Q: What does revPBE give for CaTiO2F2 [R3m]?
A: The volume per atom is 12 Å^3/atom.

Q: What does r²SCANh give for MgGeSb2 [Pna21] (under biaxial strain of +1% in the (001) plane, other dimensions fixed)?
A: The calculated direct gap E_g,dir is 1.165 eV.

Task: estimate the SevenNet-l3i5+D3(BJ) (machine-learned potential) result for the indium aluminum oxide InAlO3 [R32].
Answer: bulk modulus 197 GPa

Q: What does r²SCAN+rVV10 give for the tin tungsten molybdenum selenide Sn2WMoSe8 [Imm2] (under uniaxial strain of +2.4% in the [001] direction, other dimensions fixed)?
A: The electronic density of states near the Fermi level (within about 0.4 eV) is 0.183 states/eV per atom, the strain energy is 5.604 meV atom⁻¹ and the uniaxial tensile stress (negative in compression) is 3.360 GPa.

Q: What does MACE-MPA-0+D3(BJ) (machine-learned potential) give for the aluminum cadmium indium oxide AlCdInO4 [R3m]?
A: The volume per atom is 12 Å^3/atom.

Q: What does CHGNet 0.3.0 (machine-learned potential) give for the Nb-Mo compound Nb2Mo5 [Fmmm] (-1% axial strain in the [100] direction)?
A: The strain energy is 0.690 meV atom⁻¹ and the uniaxial tensile stress (negative in compression) is -1.308 GPa.

Q: What does PBEsol give for MgTaNbO6 [P42nm] (+0.75% biaxial strain in the (001) plane)?
A: The lattice parameter a is 4.761 Å, the unit-cell parameter c is 9.124 Å, the theoretical density is 6.329 g/cm3, the avg. NN distance r_NN is 1.990 Å, the shortest Mg–neighbor distance in the first coordination shell is 2.095 Å and the longest Mg bond length in the first coordination shell is 2.108 Å.

Q: What does LAK give for Zr2CN [R-3m] (+0.5% isotropic strain within the (0001) plane)?
A: The electronic density of states near the Fermi level (within about 0.2 eV) is 0.233 states/eV per atom and the mean Fermi velocity ⟨v_F⟩ is 8.738 10⁵ m/s.

Q: What does GW (G₀W₀@PBE) give for the potassium niobium selenide KNbSe2 [P63/mmc] (-3% isotropic strain within the (0001) plane)?
A: The calculated direct gap E_g,dir is 1.635 eV.

Q: What does PBE give for wurtzite aluminum antimonide?
A: The lowest zone-center optical phonon frequency (negative if imaginary) is 47.44 cm-1.

Task: estimate the MACE-MPA-0 (machine-learned potential) result for the sodium lanthanum neodymium oxide Na2LaNdO4 [I-4m2] (+3% axial strain in the [110] direction).
Answer: volume per atom 16 Å^3/atom

Task: estimate the MACE-MPA-0 (machine-learned potential) result for BaFe2P2I2 [Immm] (+1% uniaxial strain along [100], other dimensions held) (remark: doubtful: it relaxed to a cell whose proportions differ from the given one's by over 8%).
Answer: strain energy 0.605 meV atom⁻¹ and uniaxial tensile stress (negative in compression) 0.607 GPa